{"formula": "HfSi₃C₄", "sg": "No. 160", "xc": "OFR2", "electron effective mass [m₀]": 0.75}
{"formula": "CaCo2Si2", "sg": "I4/mmm", "case": "on the lattice of CaAg2Si2", "xc": "PBEsol+DMFT", "max. long-lived d moment (PM state) [Bohr magnetons]": 0.344, "largest instantaneous d-shell magnetic moment [Bohr magnetons]": 1.394, "quasiparticle mass enhancement": 1.534}
{"formula": "Hf2GeSb3", "sg": "P-4m2", "xc": "mBEEF", "ΔE_f [eV atom⁻¹]": -0.49}
{"formula": "Ba₅Sb₂OS", "sg": "No. 123", "xc": "AM05", "ΔE_f [eV atom⁻¹]": -1.70}